DFT results

Interstitial H (charge 0; as H on metal; nearest metals In at 1.8 Å, Ga at 3.0 Å, Ga at 3.6 Å, Zn at 3.6 Å and Zn at 4.3 Å) in amorphous InGaZnO4 of low density (4.75 g/cm³) was studied in HSE (remark: not checked against measurements; a learned potential made the glass; the structure isn't a minimum in HSE06), where its −U/2 with U = E(q+1) + E(q−1) − 2E(q), positive if this form is never stable, counting only the hydride at -1 equals 2.17 eV.